DFT results

At the RPBE//rev-vdW-DF2 level, the reaction Co(tmeda)Cl$_2$* + SiH$_3$* → Co(tmeda)Cl* + SiH$_3$Cl* on Si-terminated CoSi$_2$(111) (tmeda: tetramethylethylenediamine) (remark: this method puts whole depositions too far uphill) shows a ΔE$_{rxn}$ (species adsorbed separately) of 0.05 eV.